HSE06 ΔSCF predicts that a Si atom (bonded to 3 N at 1.71 to 1.74 Å and 1 Si at 2.41 Å; 2.0 Å from the defect's centre; 0.7 Å into the amorphous Si3N4 from the interface at the N face (000-1) of Al0.25Ga0.75N) at an N vacancy (charge -1; 1.4 Å into the amorphous Si3N4 from the interface at the N face (000-1) of Al0.25Ga0.75N) in a stack of Si3N4 on the polar faces of Al0.25Ga0.75N (remark: atoms' shifts narrowly missed their lab check; one small model of the interface; the frozen core made Si's shifts 12% too large in test molecules) has an EB − ⟨EB⟩ for Si 2p (average taken inside the amorphous Si₃N₄ without the defect) of -1.37 eV.

HSE06 ΔSCF predicts that a Si atom (bonded to 4 O at 1.57 to 1.65 Å; 3.3 Å from the defect's centre; 0.8 Å into the amorphous SiO2 from the interface) at interstitial H (charge -1; 0.5 Å into the amorphous SiO2 from the interface) in a stack of amorphous HfO2 on amorphous SiO2 (remark: atoms' shifts narrowly missed their lab check; one small model of the interface; includes a wider rearrangement of the stack; the frozen core made Si's shifts 12% too large in test molecules) has a Si 2p binding energy shift with respect to the same atom without the defect of 0.27 eV.

r2SCAN ΔSCF on HSE06 geometries gives a Si atom (bonded to 3 O at 1.62 to 1.63 Å and 1 Si at 2.55 Å; 1.3 Å from the defect's centre; 5.3 Å into the amorphous SiO2 from the interface) at an O vacancy (charge 0; 5.5 Å into the amorphous SiO2 from the interface) in a stack of SiO₂ on Si₀.₇₅Ge₀.₂₅(110) biaxially strained to the Si lattice constant (remark: atoms' shifts narrowly missed their lab check; one small model of the interface; the frozen core made Si's shifts 12% too large in test molecules; includes this model's interface dipole) a Si 2p XPS chemical shift relative to the average binding energy inside defect-free Si₀.₇₅Ge₀.₂₅ of 3.57 eV.

PBEsol ΔSCF on r2SCAN geometries predicts that a complex of Au on a lattice site and O at an interstitial site in Si (charge -1, atom: Si with 1 O at 1.62 Å, 2 Si at 2.33 Å and 1 Au at 2.39 Å, 1.6 Å from the defect) (remark: such values missed their lab check; one k-point can split like atoms by about 0.3 eV; the frozen core may make Si's shifts 10 to 20% too large; less sure, as charge may have moved towards the hole) has a Si 2p binding energy shift with respect to the pristine bulk of 0.43 eV.

r2SCAN ΔSCF on HSE06 geometries gives a Si atom (bonded to 3 O at 1.62 to 1.67 Å and 1 Si at 2.39 Å; 1.3 Å from the defect's centre; 2.5 Å into the amorphous SiO2 from the Si/SiO2 interface at the channel's lower face) at an O vacancy (charge 0; 2.2 Å into the amorphous SiO2 from the Si/SiO2 interface at the channel's lower face) in a stack of (001) silicon with HfO₂ over an interlayer of SiO₂ (remark: atoms' shifts narrowly missed their lab check; one small model of the interface; the frozen core made Si's shifts 12% too large in test molecules; includes this model's interface dipole) a ΔBE(Si 2p) vs. the interior mean of defect-free Si of 2.51 eV.

HSE06 ΔSCF predicts that a Si atom (bonded to 3 N at 1.69 to 1.97 Å and 1 Si at 2.32 Å; at the interface) in a stack of Si₃N₄ on (001)-oriented Si (remark: atoms' shifts narrowly missed their lab check; one small model of the interface; the frozen core made Si's shifts 12% too large in test molecules) has a Si 2p XPS peak shift towards higher binding energy from the average position inside the elemental silicon of 2.17 eV.

r2SCAN ΔSCF on HSE06 geometries predicts that a Si atom (bonded to 4 Si at 2.36 Å; 8.6 Å into the Si from the interface) in a stack of nitrogen-containing SiO₂ on the (110) surface of silicon (remark: atoms' shifts narrowly missed their lab check; one small model of the interface; the frozen core made Si's shifts 12% too large in test molecules) has a Si 2p XPS peak shift towards higher binding energy from the average position inside the elemental silicon of 0.01 eV.

HSE06 ΔSCF predicts that a Si atom (bonded to 2 Ge at 2.40 Å and 1 Si at 2.40 Å; 0.0 Å from the defect's centre; 0.3 Å into the Si0.75Ge0.25 from the Si0.75Ge0.25/SiO2 interface at the channel's lower face) at a Si dangling bond (backed by two Ge and one Si) (charge -1; 0.3 Å into the Si0.75Ge0.25 from the Si0.75Ge0.25/SiO2 interface at the channel's lower face) in a stack of HfO2/SiO2 on Si0.75Ge0.25(001) strained to Si (remark: atoms' shifts narrowly missed their lab check; one small model of the interface; the alloy is an ordered stand-in; the frozen core made Si's shifts 12% too large in test molecules) has a Si 2p binding energy shift with respect to the same atom without the defect of -1.36 eV.